DD-RSH-CAM run on 4H-SiC (P63mc, hexagonal), In on the Si site (In_Si), on the 2b site with 4 C neighbours at a mean 1.89 Å (remark: this charge state isn't settled) finished: nearest-neighbour In–C distance, charge state +1 = 2.08 Å, Δr(In) from the lattice site, q = +1 = 0.03 Å, nearest-neighbour In–C distance, charge state 0 = 2.11 Å, Δr(In) from the lattice site, q = 0 = 0.03 Å, nearest-neighbour In–C distance, charge state -1 = 2.13 Å, Δr(In) from the lattice site, q = -1 = 0.01 Å